Computed values

[r2SCAN+U] Na4Fe(P3O9)2·4H2O (space group P-1) (remark: the magnetic order is undecided): largest site-resolved magnetic moment = 3.49 μB, magnetisation μ0M = 0.10 T, energy of the lowest non-ferromagnetic order relative to the ferromagnetic state = 0.0 meV per magnetic atom
[r2SCAN] CeHf3N4 (space group R-3m): shear modulus μ = 162 GPa, elastic modulus (E) = 397 GPa
[r2SCAN+rVV10] Cu2CdSiTe4 (space group Pmn2_1): volume = 27.6 Å3/atom
[HSE06] Cs3AuSn4 (space group Pmmn): theoretical VBM–CBM gap = 1.07 eV
[r2SCAN] Zr2NbC2 (space group C2/m): density = 6.69 g/cm^3, E_compound − E_competing phases = 81 meV per atom, atomisation energy per atom = 7.36 eV per atom, N(EF) = 0.47 per eV per atom
[HSE06+D3] HgGaAlSe4 (space group I-4): theoretical VBM–CBM gap = 2.15 eV
[r2SCAN+rVV10] Ni3In2S2 (space group R-3m): spin polarization P of the electric current (P < 0 for minority spin) = 0.00 %, root mean square Fermi velocity = 4.00 10⁵ m/s, lowest Drude plasma frequency in any crystal direction = 2.44 eV, ρ0λ = 19.3 10⁻¹⁶ Ω m², ρ × λ (best axis) = 15.9 10⁻¹⁶ Ω m², ρλ along the worst axis = 34.0 10⁻¹⁶ Ω m²
[r2SCAN+rVV10] RbSn3As3 (space group Pnma): net magnetization = 0.00 μB/atom
[r2SCAN] In2Ga3As3S3 (100) (space group Pmm2): surface formation energy = 0.57 J/m2
[r2SCAN] LaNi2In2 (space group C2/m): intrinsic resistivity at 300 K = 25.7 uOhm cm
[r2SCAN] Ca11Fe2N10 (space group Cm) (remark: the magnetic order is undecided): largest site-resolved magnetic moment = 1.47 μB, magnetisation μ0M = 0.00 T, energy of the lowest non-ferromagnetic order relative to the ferromagnetic state = -1 meV per magnetic atom
[Boltzmann equation in the hybrid HSE06] manganomanganic oxide (space group I4_1/amd) (remark: without scattering by spins): κL,max/κL,min at room temperature (HSE06, BTE) = 1.94, lattice thermal conductivity along the least conductive direction at room temperature (BTE, HSE06) = 7.95 W/m·K, direction-averaged lattice thermal conductivity κ_lat at room temperature from the HSE06 phonon BTE = 12.95 W/m·K, directionally averaged HSE06 κL at room temperature with 50 nm grains = 6.7 W/m·K; vs experiment: thermal conductivity 7.23 W/(m K) (ceramic, 310.9 K, bulk density 4.21 g/cm3)
[PBEsol] HfNi12Zn3 (space group Im-3m): bulk modulus = 200 GPa
[r2SCAN+rVV10] Y5BiTe4 (space group Immm): net magnetization = 0.00 μB/atom
[r2SCAN+U] NiAu2GeO4 (space group P2/m): Λ50 (r2SCAN+U phonon BTE, 300 K) = 61.9 nm, 4-phonon to total scattering rate ratio τ_4ph⁻¹/τ_tot⁻¹ for heat-carrying modes (phonon BTE, r2SCAN+U, 300 K) = 14.5 %
[r2SCAN] Li3Nb3TeO12 (space group P1) (remark: without LO-TO splitting): maximum zone-center phonon frequency (no LO-TO splitting) = 913 cm^-1
[DD-r2SCANH with spin-orbit coupling] CuAl3As2Se2 (space group P-4m2): theoretical VBM–CBM gap = 2.15 eV
[DD-r2SCANH with spin-orbit coupling] InGeTe3 (space group P-31m): theoretical VBM–CBM gap = 0.85 eV
[PBEsol] Heusler Au2TiIn: net magnetization = 0.00 μB/atom
[AMSET without the carriers' screening of phonons (r2SCAN's bands fitted to HSE06's, with spin-orbit coupling)] Mg2HgS3 (space group Cmc2_1), temperature: 600, bands: hse06, carriers: electrons, doping: 19: n-type Seebeck coefficient S (10¹⁹ cm⁻³, 600 K, AMSET) = -225 uV/K, maximum n-type power factor at 600 K (AMSET) = 2.4 μW/(cm K²), n-type PF_max at 600 K (AMSET, best axis) = 2.6 μW/(cm K²), ratio of the maximum n-type power factor along the best axis to the worst-axis power factor at the same carrier concentration (AMSET, 600 K) = 1.1, ZT at optimal n-type doping (T = 600 K, assumed κL) = 0.13
[r2SCAN+U] Dy2VO5 (space group P2_1/c): heat of formation = -3.46 eV per atom
[HSE06] α-AlF3 (space group R-3c): lattice thermal conductivity κa at room temperature (Boltzmann transport, HSE06 hybrid functional) = 16.69 W/m·K, κph,b (300 K, HSE06 BTE) = 16.69 W/m·K, lattice thermal conductivity along the c axis at room temperature (BTE, HSE06) = 19.79 W/m·K, HSE06 BTE mean free path Λ50 at 50% thermal conductivity accumulation at room temperature = 9.0 nm, κL,avg (300 K, isotopically pure, BTE, HSE06) = 17.72 W/m·K, 4ph share of the total scattering rate of heat-carrying phonons at room temperature (HSE06 phonon BTE) = 9.0 %; vs experiment: AlF3 (phase not stated): thermal conductivity 0.31 W/(m K) (cross-plane, 0.194-0.544 um film on sapphire)
[r2SCAN+rVV10 with independent particles and HSE06's gap, where absorption reaches 1 per μm] Cu3TaTe2Se2 (space group Cmm2) (remark: by direct transitions alone, 0.70 eV above the indirect gap): photon energy at α = 1 × 10⁴ cm⁻¹ = 2.52 eV
[r2SCAN] Mg2Ge2Sb3P (space group C2): heat of formation = -0.19 eV per atom